crystal	symmetry	system	functional	remark	result
In₆Ga₂Te₇S	Amm2, No. 38	+2% uniaxial strain along [100]	PET-OMat-S (machine-learned potential)	-	energy relative to the unstrained cell 1.761 meV/atom; uniaxial stress, positive in tension 0.889 GPa
Nb3Mo3AgAl	Pmm2	-	rSCAN	-	density of states within about 0.2 eV of the Fermi level 1.019 states/eV per atom
MoSe2	-	sheet, +2.4% uniaxial strain in its plane, at right angles to a shortest lattice vector	GFN1-xTB (tight binding)	without LO-TO splitting	highest zone-center phonon 299 cm⁻¹
2H delafossite CuInO₂	-	-	PBEsol	-	elastic constant C33 337.6 GPa; elastic constant C44 17.88 GPa; Poisson's ratio (Hill average) 0.374; longitudinal speed of sound in a polycrystal 5.361 km/s; transverse speed of sound in a polycrystal 2.404 km/s; elastic Debye temperature 337.9 K